At the PBEsol level, Cd3Zn4Se7 (R3m) shows a min. optical phonon freq. at Γ (imag. as negative) of 21.39 cm^-1.
According to PBEsol, Sc4GeO8 (C2/m) (lattice parameters set to Ga4GeO8 values) has a min. optical phonon freq. at Γ (imag. as negative) of 123.4 cm^-1, an average ε∞ of 4.530 and a mean long-wavelength refractive index of 2.128.
At the r2SCAN level, Ra3SrS4 (Cmmm) shows a min. optical phonon freq. at Γ (imag. as negative) of 49.11 cm^-1, an average ε∞ of 4.293 and a mean long-wavelength refractive index of 2.072.
At the PBEsol level, MgLu2HfO6 (R3) shows a min. optical phonon freq. at Γ (imag. as negative) of 117.0 cm^-1, an average ε∞ of 4.217, a mean long-wavelength refractive index of 2.054 and an optical anisotropy Δn (ne − no) of -0.058.
At the r2SCAN level, CaRu2Al3 (P4/mmm) shows a min. optical phonon freq. at Γ (imag. as negative) of 99.85 cm^-1.
According to SevenNet-0 (machine-learned potential), Cu3SeF2 (Immm) (remark: doubtful: it relaxed to a cell whose proportions differ from the given one's by over 8%) has a min. optical phonon freq. at Γ (imag. as negative) of -79.21 cm^-1.
At the GFN1-xTB (tight binding) level, aluminium arsenide (Pa-3) (lattice parameters set to GaAs values) shows a min. optical phonon freq. at Γ (imag. as negative) of 60.32 cm^-1.
At the PBEsol level, Na2CdZn3AlGaSe8 (P1) shows a min. optical phonon freq. at Γ (imag. as negative) of 39.55 cm^-1, an average ε∞ of 6.233 and a mean long-wavelength refractive index of 2.497.
According to PBEsol, Bi2O2S (P-3m1) has a min. optical phonon freq. at Γ (imag. as negative) of 70.79 cm^-1.
According to PET-MAD-S 1.6 (machine-learned potential), Ca2LaAgF8 (I4/mmm) has a min. optical phonon freq. at Γ (imag. as negative) of 96.81 cm^-1.
At the PET-MAD-S 1.6 (machine-learned potential) level, CsSn4Bi3 (P4/mmm) (remark: doubtful: it relaxed to a cell whose proportions differ from the given one's by over 8%) shows a min. optical phonon freq. at Γ (imag. as negative) of 23.09 cm^-1.
At the PBEsol level, L12 VNi3 shows a min. optical phonon freq. at Γ (imag. as negative) of 208.8 cm^-1.
According to PET-MAD-S 1.6 (machine-learned potential), In3PSb2 (I-4m2) has a min. optical phonon freq. at Γ (imag. as negative) of 42.67 cm^-1, an average lattice thermal conductivity at room temperature of 11.22 W/m·K, a basal-plane (⊥ c) lattice thermal conductivity at room temperature of 12.33 W/m·K, a κL along the c axis at room temperature of 8.992 W/m·K and a Tr(κL)/3 at room temperature with zero isotopic mass variance of 11.27 W/m·K.
According to rVV10, ZrSnPt3Se10 (P3m1) (at 3 GPa) has a min. optical phonon freq. at Γ (imag. as negative) of 22.15 cm^-1.
At the PBEsol level, MgZnO2 (P-4m2) (at 4.5 GPa) shows a min. optical phonon freq. at Γ (imag. as negative) of 178.4 cm^-1, an average lattice thermal conductivity at room temperature of 42.39 W/m·K, a basal-plane (⊥ c) lattice thermal conductivity at room temperature of 46.33 W/m·K, a κL along the c axis at room temperature of 34.52 W/m·K and a Tr(κL)/3 at room temperature with zero isotopic mass variance of 46.55 W/m·K.
At the PET-OMAD-S (machine-learned potential) level, Ag3Pt4Zn (I4/mmm) (lattice parameters set to Mg3Pt4Zn values) shows a min. optical phonon freq. at Γ (imag. as negative) of 83.43 cm^-1.